DFT results

| Crystal | Case | Method | Remark | Spacing between cation layers 1 and 2 (counted from the face with the higher vacuum level) [Å] | Spacing between cation layers 2 and 3 (counted from the face with the higher vacuum level) [Å] | Spacing between cation layers 3 and 4 (counted from the face with the higher vacuum level) [Å] | Spacing between cation layers 4 and 5 (counted from the face with the higher vacuum level) [Å] | Spacing between cation layers 5 and 6 (counted from the face with the higher vacuum level) [Å] | Spacing between cation layers 6 and 7 (counted from the face with the higher vacuum level) [Å] |
|---|---|---|---|---|---|---|---|---|---|
| a free-standing (100) film of 8 cation layers cut from tetragonal (P42/nmc) Hf0.5Zr0.5O2 | indexed on a 3.6 × 3.6 × 5.2 Å cell, Hf and Zr in alternate planes, with 3 HF taken up on each face per 37 Å² cell | r2SCAN+rVV10 | not checked against measurements; it may have no barrier to the lower form; sensitive to the arrangement of H; only metastable | 1.736 | 1.815 | 1.756 | 1.834 | 1.796 | 1.848 |